DFT results

At the LDA level, a neutral vacancy on the Te sublattice (V_{Te}) (site 3 of 3) in SnGe2Te3 [Cm] (relative to the pure elements, supercell of 24 atoms) shows an E_f of 2.21 eV. At the GGA-PBEsol level, a neutral vacancy on the Mg sublattice (V_{Mg}) in MgMnO3 [R-3] (relative to the pure elements, supercell of 40 atoms) shows an E_f of 7.07 eV.